compound & space group & system & functional & result & lab value \\
\hline
L21 Au2CeIn & - & - & DFT-r2SCAN & net spin moment 0.00 μB per atom & - \\
HfIrSi & Pnma & - & DFT-PBE & net spin moment 0.00 μB per atom & - \\
cubic Br6 Cs2 Ga1 In1 & Fm$\bar{3}$m & - & DFT-r2SCAN & mass density 4.35 g/cm^3; formation energy ΔE$_{cp}$ relative to the most competing phases 65 meV atom⁻¹; cohesive energy 2.82 eV/atom & - \\
hexagonal Bi1 Eu1 Pt1 & P6$_{3}$/mmc & - & DFT-r2SCAN & mass density 11.60 g/cm^3; formation energy ΔE$_{cp}$ relative to the most competing phases 72 meV atom⁻¹; cohesive energy 4.23 eV/atom; density of states at the Fermi energy 0.85 per eV per atom & - \\
Cs2AgCrCl6 & P-3m1 & - & r2SCAN+U+rVV10 & mass density 3.83 g/cm^3; formation energy ΔE$_{cp}$ relative to the most competing phases 15 meV atom⁻¹ & - \\
cubic Bi1 In1 Na2 & Fm$\bar{3}$m & - & DFT-HSE06 & calculated energy gap 0.00 eV & - \\
CaPr2S4 & I-42d & - & DFT-r2SCAN & volume 22.9 Å³ per atom & - \\
trirutile-type LiMgFeF$_{6}$ & P4$_{2}$nm & - & r2SCAN+U & E$_{form}$ -3.17 eV/atom & - \\
cubic Co1 Lu1 Te1 & F$\bar{4}$3m & - & DFT-r2SCAN & mass density 10.26 g/cm^3; formation energy ΔE$_{cp}$ relative to the most competing phases 258 meV atom⁻¹; cohesive energy 4.45 eV/atom & - \\
tetragonal Mo1 O6 Sr2 Zn1 & I4/m & - & DFT-PBE & net spin moment 0.00 μB per atom & - \\
cubic Cs1 Pa2 Rb1 S6 & Fm$\bar{3}$m & - & r2SCAN+rVV10 & mass density 5.00 g/cm^3; formation energy ΔE$_{cp}$ relative to the most competing phases 1 meV atom⁻¹; cohesive energy 5.20 eV/atom & - \\
Mn3(BO3)2 & R-3 & double counting: following, kelvin: 600 & PBEsol+DMFT at 600 K & smaller of the magnetic-ion shares of the valence and conduction band edge states in DMFT, taken as 0 when no gap exists or a wide band sets it 0.0 %; DMFT lasting moment m averaged over the Mn sites 4.9 Bohr magnetons & - \\
monoclinic Ag1 Al5 S8 & C2/m & - & DFT-r2SCAN & volume 17.8 Å³ per atom & - \\
rhombohedral Li2 Na1 P3 Zn3 & R3m & gap: HSE06, wavelength: 589, thickness: 500 & DFT-r2SCAN & calculated E$_{P}$ at the smallest direct gap 2.61 eV & - \\
ScMgAg & P4/nmm & - & DFT-r2SCAN & E$_{form}$ -0.17 eV/atom & - \\
tetragonal perovskite SrSnO$_{3}$ & - & - & DFT-HSE06 & E$_{form}$ -2.27 eV/atom & - \\
orthorhombic Br2 V1 & Pnnm & - & r2SCAN+U & mass density 4.57 g/cm^3 & Br2 V1 (hexagonal, P-3m1): density 4.58 g/cm³ \\
Y2Si2O7 & P21/m & start: r²SCAN & G0W0 from r2SCAN & G0W0-corrected r2SCAN minimum direct band gap 8.29 eV; E$_{g}$,dir − E$_{g}$ (G0W0 on r2SCAN) 0.13 eV & - \\
rhombohedral Mn3 Si1 Zr2 & R$\bar{3}$m & - & DFT-r2SCAN & volume 15.8 Å³ per atom & - \\
NiTcO2(OH)2 & Fdd2 & - & DFT-r2SCAN & mass density 5.53 g/cm^3; formation energy ΔE$_{cp}$ relative to the most competing phases -31 meV atom⁻¹; cohesive energy 4.71 eV/atom & - \\
orthorhombic Cu2 S3 Sn1 & C222 & - & r2SCAN+rVV10 & net spin moment 0.00 μB per atom & - \\
CsFeUO5 & P-3m1 & - & r2SCAN+U & net spin moment 0.00 μB per atom & - \\
monoclinic Br6 K1 Rb2 Y1 & P2$_{1}$/c & - & an optimally tuned hybrid with spin-orbit coupling & calculated energy gap 7.85 eV & - \\
tetragonal Ca2 Gd1 Mg2 & I4/mmm & - & DFT-PBE & incompressibility 26 GPa & - \\
hexagonal Be16 Sc6 Si7 & P$\bar{6}$ & - & DFT-r2SCAN & E$_{form}$ -0.35 eV/atom & - \\
orthorhombic Cu2 O5 Sr2 & Pmmm & - & DFT-r2SCAN & E$_{form}$ -1.74 eV/atom & - \\
orthorhombic Co1 Cs3 O4 & Pmma & - & r2SCAN+U & mass density 4.48 g/cm^3 & - \\
monoclinic Li1 O2 Tl1 & P2/m & - & DFT-r2SCAN & mass density 7.73 g/cm^3 & - \\
tetragonal Cr1 Cu2 Fe1 S4 & I$\bar{4}$2m & - & DFT-r2SCAN & volume 18.1 Å³ per atom & - \\
orthorhombic Ag1 Bi1 K2 & Cmcm & element: Ag & r2SCAN+rVV10, harmonic & lowest zone-center optical phonon frequency from r2SCAN (imaginary modes shown as negative) 48 cm^-1; r2SCAN maximum zone-center phonon frequency without the nonanalytic correction 171 cm^-1; lowest wavenumber of the cell-doubling phonons calculated with r2SCAN (negative if imaginary) 18 cm^-1; wavenumber of the largest imaginary mode at the r²SCAN level (written as negative, 0 if absent) 0 cm^-1; r²SCAN maximum phonon frequency ω$_{max}$ 175 cm^-1; mean phonon wavenumber at the r²SCAN level 85 cm^-1 & - \\
tetragonal As1 Ge2 Ir1 Sr1 & I4mm & - & DFT-r2SCAN & net spin moment 0.00 μB per atom & - \\
Cs2CrSe2 & Ibam & double counting: following, kelvin: 600 & PBEsol+DMFT at 600 K, paramagnetic & paramagnetic DMFT band gap 0.0 eV; maximum persistent local magnetic moment along one axis in the paramagnetic state (DMFT) 4.0 Bohr magnetons; largest equal-time local moment ⟨m_z²⟩^(1/2) from dynamical mean-field theory (DMFT) 4.07 Bohr magnetons & - \\